[DFT (r2SCAN)] rhombohedral magnesium zirconium nitride MgZrN₂ (R3̄m): most intense Raman peak = 642 cm-1, percentage of the total Raman spectral area in the strongest line = 79, scattering efficiency of the most intense Raman band = 1500 ×10⁻⁹ per cm per sr, sum of the scattering efficiencies of all Raman lines = 2000 ×10⁻⁹ per cm per sr, average electronic dielectric constant = 7.69
[r2SCAN+U] Sr3AcMn2O8 (Amm2), at 300 K (remark: metallic, and in good metals electrons carry most of the heat; the lattice part leaves out scattering by electrons, so may be too high): phononic part of the thermal conductivity = 4.5 W m-1 K-1, lattice thermal conductivity without isotope scattering = 4.5 W m-1 K-1, lattice thermal conductivity at a grain size of 100 nm = 3.2 W m-1 K-1, lattice thermal diffusivity α_L = 1.7 mm²/s, constant-volume heat capacity = 2.57 MJ/(m³ K), heat-capacity-weighted anharmonic linewidth (% of frequency) = 2.5
[HSE06+SOC] monoclinic silver bismuth cadmium oxide Ag₃BiCd₂O₆ (C2/m): ratio of electrical conductivity to relaxation time along the highest-conductivity axis at 600 K without doping = 0.0088 ×10¹⁸ per Ω m s, ratio of electrical conductivity to relaxation time along the highest-conductivity axis at 900 K without doping = 0.17 ×10¹⁸ per Ω m s, second-largest eigenvalue of the σ/τ tensor at zero doping and 600 K = 0.0071 ×10¹⁸ per Ω m s, second-largest eigenvalue of the σ/τ tensor at zero doping and 900 K = 0.14 ×10¹⁸ per Ω m s, intrinsic conductivity per relaxation time σ/τ at 600 K along the least conductive axis = 0.0070 ×10¹⁸ per Ω m s, intrinsic conductivity per relaxation time σ/τ at 900 K along the least conductive axis = 0.14 ×10¹⁸ per Ω m s
[r2SCAN+rVV10] monoclinic LiOH·H₂O (C2/m): average vibrational frequency of the lithium atoms = 442 cm-1, average vibrational frequency of the oxygen atoms = 378 cm-1, average vibrational frequency of the hydrogen atoms = 1657 cm-1
[hybrid DFT (HSE06)] triclinic calcium iron nitride Ca₃Fe₃N₅ (P1̄), N 1s: binding energy below the valence band edge = 394.62 eV
[r2SCAN+U] cubic strontium manganese zirconium oxide Sr₂MnZrO₆ (Fm3̄m): E_form = -3.12 eV/atom
[r2SCAN+SOC] Sr2OI2 (Ibam), electrons: thermoelectric power (TEP) at 600 K with doping of 1e+18 per cubic centimetre = -501 μV K⁻¹, thermoelectric power (TEP) at 600 K with doping of 1e+19 per cubic centimetre = -305 μV K⁻¹, thermoelectric power (TEP) at 600 K with doping of 1e+20 per cubic centimetre = -130 μV K⁻¹
[hybrid DFT (HSE06)] hexagonal F10 Na1 Sb3 (P6₃): high-frequency dielectric constant = 2.46, real part of the refractive index = 1.57, birefringence = 0.090, electronic zero-frequency reflectivity R(0) = 0.049, electronic part of the polarisability (α_el) = 17.5 Å³ per formula unit